DFT results

Within HSE06, Cu2GaCrO4 in P-3m1 is found to have a max abs(m) in Cr atomic spheres of 2.46 μB.
Within r2SCAN+rVV10, C<sub>38</sub>H<sub>30</sub>CuN<sub>4</sub>O<sub>4</sub> in #2 is found to have an electron occupation of the 2p subshell per carbon atom of 2.8, a DOS-weighted average of E − E<sub>VBM</sub> over occupied C 2p states of -5.38 eV, an electron occupation of the 2p subshell per oxygen atom of 4.6 and a DOS-weighted average of E − E<sub>VBM</sub> over occupied O 2p states of -4.89 eV.
Within r2SCAN+rVV10, Sr<sub>2</sub>S in #129 is found to have a modulus of hydrostatic compression of 27.8 GPa.
Within r2SCAN, AmYN<sub>2</sub> in #166 is found to have a mean Bader atomic volume of yttrium of 13.2 Å3, a mean Bader atomic volume of americium of 17.7 Å3 and a mean Bader atomic volume of nitrogen of 14.7 Å3.